{"compound": "B2 NiAl", "space_group": "Pm-3m", "method": "PBEsol", "E_f [eV/atom]": -0.68, "expt.": "formation enthalpy = -117.6 kJ/mol (298 K, solid alloy from solid Ni and Al)"}